DFT results

HSE06 gives Pb at the Ga position (Pb_Ga) in Zr₃GaN₂ [P6₃/mmc, hexagonal] (1 out of 6) a substitution energy of 0.53 eV.
r2SCAN predicts that a (001) slab of MgCo₄Sn₆ [I4̄2m, tetragonal] (slab thickness = 14.0 Å) has a mean distance to the nearest neighbour of 2.566 Å, a distance between the film's outermost nuclei of 13.64 Å and a shortest distance between two atoms of 2.437 Å.